Relaxed structures from a DFT study of the reaction CH3OH* → CH3O* + H* on Mo(110) precovered with 4.5 N(CH3)2 per nm²

They can include metastable forms and reference structures, such as a clean host or a free molecule. Learned potentials proposed many of the starting structures, and made any amorphous part.

A slab (C10H30Mo64N5), relaxed in rev-vdW-DF2 with the first 32 atoms held:
109
Lattice="10.9074 0 0 -3.6358 10.2836 0 0 0 25" pbc="T T F"
Mo 0 0 6
Mo 2.727 0 6
Mo 5.454 0 6
Mo 8.181 0 6
Mo -0.909 2.571 6
Mo 1.818 2.571 6
Mo 4.545 2.571 6
Mo 7.272 2.571 6
Mo -1.818 5.142 6
Mo 0.909 5.142 6
Mo 3.636 5.142 6
Mo 6.363 5.142 6
Mo -2.727 7.713 6
Mo 0 7.713 6
Mo 2.727 7.713 6
Mo 5.454 7.713 6
Mo 0.909 1.285 8.226
Mo 3.636 1.285 8.226
Mo 6.363 1.285 8.226
Mo 9.089 1.285 8.226
Mo 0 3.856 8.226
Mo 2.727 3.856 8.226
Mo 5.454 3.856 8.226
Mo 8.181 3.856 8.226
Mo -0.909 6.427 8.226
Mo 1.818 6.427 8.226
Mo 4.545 6.427 8.226
Mo 7.272 6.427 8.226
Mo -1.818 8.998 8.226
Mo 0.909 8.998 8.226
Mo 3.636 8.998 8.226
Mo 6.363 8.998 8.226
Mo 2.708 0.01 10.441
Mo -0.888 2.561 10.446
Mo 1.833 2.562 10.437
Mo 3.627 5.146 10.448
Mo 0.903 5.16 10.447
Mo 5.438 0.017 10.478
Mo 8.146 0.036 10.483
Mo 10.873 0.029 10.47
Mo 4.571 2.542 10.472
Mo 7.308 2.533 10.491
Mo 6.339 5.157 10.467
Mo 9.063 5.169 10.481
Mo -2.707 7.695 10.456
Mo 0.016 7.704 10.453
Mo 2.74 7.701 10.455
Mo 5.483 7.682 10.482
Mo 5.48 3.845 12.532
Mo 8.181 3.834 12.54
Mo -0.009 3.874 12.529
Mo 2.732 3.879 12.535
Mo -1.847 9.003 12.52
Mo 0.927 8.962 12.536
Mo 6.355 9.014 12.531
Mo 1.838 6.422 12.61
Mo 3.653 8.984 12.552
Mo 0.925 1.254 12.671
Mo 3.585 1.305 12.655
Mo -0.893 6.385 12.682
Mo 4.54 6.475 12.702
Mo 6.286 1.297 12.931
Mo 9.098 1.298 12.935
Mo 7.291 6.429 12.896
N 4.586 1.1 14.538
N -0.146 1.555 14.525
N 5.748 6.28 14.507
N -2.041 6.622 14.506
N 7.675 1.123 14.604
H -0.121 3.737 14.621
H -1.932 8.786 14.643
H 5.756 4.139 14.694
H 1.258 9.244 14.716
H 3.804 9.272 14.797
H 3.964 3.083 14.99
H 5.846 8.329 14.987
H 7.658 3.18 15.077
H 8.866 4.583 15.051
H 7.134 9.817 15.144
C 0.105 2.823 15.219
C 5.585 5.059 15.294
C -1.841 7.86 15.256
C 0.819 10.116 15.262
C 4.026 10.177 15.401
C 0.092 0.525 15.546
C 4.108 2.118 15.491
H 1.157 2.9 15.545
C -1.882 5.564 15.51
C 5.644 7.369 15.48
H -0.239 9.913 15.487
C 7.654 2.21 15.587
H 4.573 5.011 15.735
H -0.836 7.868 15.718
H 1.151 0.527 15.876
H 3.131 1.812 15.912
H -0.862 5.581 15.944
H 4.629 7.414 15.924
H 4.988 10.007 15.905
H -0.541 2.934 16.114
H 6.326 5.002 16.117
H -2.593 7.982 16.061
H 6.749 2.158 16.219
H 1.359 10.137 16.229
H 3.252 10.231 16.185
H 4.803 2.248 16.345
H 8.528 2.151 16.261
H 8.306 5.698 16.343
H 6.367 7.228 16.308
H 10.381 0.711 16.447
